First-principles data

Formula  Symmetry  System  Theory  Remark  Result
B20 TcSi  -  Al-on-Si substitution (AlSi), 1 in 16  DFT (r2SCAN)  -  a-axis lattice constant 4.752 angstrom; avg. dopant–NN distance (13 neighbors) 2.736 angstrom; relative change in mean atomic volume 0.452 %
YSiO  R-3m  (11-20) surface, 7.5 Å film  EV93  -  CBM depth below vacuum 3.17 eV
Sr2ScNbO6  C2/m  Cl substituting for O (5-fold site), 1 in 24  DFT (r2SCAN)  -  computed widest band gap in the vicinity of the Fermi level 3.453 eV; computed HOMO-LUMO gap 0.000 eV
Fe3Al5(110) surface  P4/mmm, No. 123  4.1 Å film  hybrid DFT (HSE06)  doubtful  WF 4.44 eV
ordered BaAl0.5Ga1.5O4  P3, No. 143  -  DFT-PBEsol  -  me* 0.38 m_0
Co7Ni  Fm-3m, No. 225  -  MEAM (force field)  -  mixing energy relative to Ni and Co in the Fm-3m structure -15.34 meV atom⁻¹; ν (Hill average) 0.308; longitudinal wave speed cL in a polycrystal 6.135 km/s; transverse acoustic velocity vT in polycrystalline form 3.234 km/s; elastic-constant Debye temperature TD 483.6 K
Cu2C3S3  P-1  Cd substituting for Cu (site 3 of 3), 1 in 8  hybrid DFT (HSE06)  doubtful: the average over energy may be far from the value at the Fermi level itself, and can even change the other way  N(E) within ~0.4 eV of EF 0.109 states/eV per atom
LaCu2Bi2S2O4  C2/m, No. 12  I-on-S substitution (IS), 1 in 8  r²SCAN+D3(BJ)  -  a-axis lattice constant 5.567 angstrom; b 5.567 angstrom; cell parameter along the c axis 12.32 angstrom; avg. dopant–NN distance (4 neighbors) 2.919 angstrom; relative change in mean atomic volume 2.540 %